Formula & Space group & System & Theory & E$_{surf}$ [J/m2] \\
\hline
SrHg & Pm-3m & (110) surface, 8.5 Å film & PET-OMAD-S (machine-learned potential) & 0.4 \\
NbMoAs2 & P-6m2 & (11-20) surface, 7.9 Å film & SevenNet-l3i5 (machine-learned potential) & 0.9 \\
ordered Mg$_{0.5}$Zn$_{0.5}$O (11$\bar{2}$0) surface & P3m1 & 4.9 Å thick film & r2SCAN meta-GGA & 1.4 \\
TiPdSi$_{2}$ (0 1 0) surface & Pmc2$_{1}$ & 14.3 Å thick film & r2SCAN meta-GGA & 1.4 \\